Simulation summary

We ran PBEsol on HSE06 geometries on Be on B's site next to Be on B's site in h-BN (P63/mmc) (at the measured lattice, charge +1, spin 3/2, about C1 symmetry, nucleus: Be with 3 N at 1.54 to 1.58 Å, part of the defect, 1.58 Å from the atom with the most spin) and found that its A_iso(⁹Be) is 1.32 MHz, its axial hyperfine constant (A∥ − a_iso)/2 of the ⁹Be nucleus is -0.57 MHz, its CQ(⁹Be) is 2.30 MHz and its atomic spin population (Voronoi partitioning) is 0.021 electrons.
We ran DD-PBE0 on HSE06 geometries on Be on Ga's site next to Si on Ga's site in β-Ga2O3 (C2/m) (charge +1, spin 1/2, on the Ga site with 4 O at a mean 1.84 Å and the Ga site with 4 O at a mean 1.84 Å, about Cs symmetry, nucleus: Be with 3 O at 1.60 to 1.64 Å, part of the defect, 2.04 Å from the atom with the most spin) and found that its A_iso(⁹Be) is 1.70 MHz, its axial hyperfine constant (A∥ − a_iso)/2 of the ⁹Be nucleus is -0.94 MHz, its CQ(⁹Be) is 1.49 MHz and its atomic spin population (Voronoi partitioning) is -0.006 electrons.
We ran r2SCAN on HSE06 geometries on substitutional titanium on the silicon site complexed with substitutional beryllium on the silicon site in 4H-silicon carbide (4H polytype, charge 0, spin 1, on the hexagonal site of Si and the quasi-cubic site of Si, about Cs symmetry, nucleus: Be with 4 C at 1.79 to 2.05 Å, part of the defect, 2.04 Å from the atom with the most spin) and found that its A_iso(⁹Be) is 5.01 MHz, its axial hyperfine constant (A∥ − a_iso)/2 of the ⁹Be nucleus is 0.65 MHz, its CQ(⁹Be) is -1.20 MHz and its atomic spin population (Voronoi partitioning) is 0.096 electrons.